{"compound": "TiMo intermetallic", "space_group": "Pmmn, orthorhombic", "system": "(010) surface, 6.7 Å thick", "method": "r²SCAN", "near-Fermi-level density of states (DOS, window half-width ≈ 0.2 eV) [states/eV per atom]": 1.211}